Calculated properties

We ran r2SCAN+rVV10 on a wurtzite Al0.67Sc0.33N(0001) capacitor with short-circuited Mo(110) electrodes (8 cation planes thick, ordered alloy with zigzag chains of the rarer cation, bcc Mo strained to fit the film, abrupt single-domain model, with 1 N added for each outermost cation at its top interface, polarized toward the top interface, at the interface that the polarization points away from) (remark: not checked against measurements) and found that its areal density of contacts from the film's Sc to the electrode's Mo is 15.7 per nm², its shortest length of contacts from the film's Sc to the electrode's Mo is 2.76 Å and its mean length of contacts from the film's Sc to the electrode's Mo is 3.29 Å.